Computed values

Task: estimate the r2SCAN result for the La4CoCl5 (010) surface (space group C2/m) (8.7 Å film).
Answer: average distance from each atom to its closest neighbor 2.688 angstrom, distance between the top and bottom atomic planes of the slab 7.067 angstrom and shortest interatomic contact 2.281 angstrom

Q: What does r2SCAN+rVV10 give for ordered SnSi2.5Ge2.5C (space group P1)?
A: The mean density of states in a window of roughly ±0.4 eV centred on EF is 0.103 states/eV per atom.

Q: What does HSE06 give for ordered Ta2.5Nb0.5In (space group I4/mmm)?
A: The mean density of states in a window of roughly ±0.4 eV centred on EF is 0.418 states/eV per atom and the mixing energy relative to Ta3In and Nb3In in the P4/mmm structure is 0.570 meV/atom.

Task: estimate the r2SCAN result for TaVCr2W2Mo2 (space group P-4m2).
Answer: lattice parameter a 4.356 angstrom, c lattice constant 6.164 angstrom, mass density 12.72 g/cc, average distance from each atom to its closest neighbor 2.656 angstrom, average nearest-neighbor distance around W (CN = 8) 2.668 angstrom and average nearest-neighbor distance around Cr (CN = 8) 2.668 angstrom

Q: What does HSE06 give for a (100) film of YAu (about 11 Å thick, with Ag for the outermost Au)?
A: The WF is 3.26 eV.

Q: What does PET-OMAD-S (machine-learned potential) give for Na2CdSiSe4 (space group I-42m)?
A: The cell volume per atom is 23.2 Å3/atom.

Task: estimate the PBEsol+D4 result for the ordered MgSe0.5Te0.5 (11-20) surface (space group R-3m) (6.0 Å film).
Answer: surface formation energy 0.93 J/m²

Q: What does PBEsol give for a neutral missing O atom in K2LaO6I (space group Fm-3m) (40-atom cell, from the pure elements)?
A: The defect formation enthalpy ΔHf is 2.32 eV.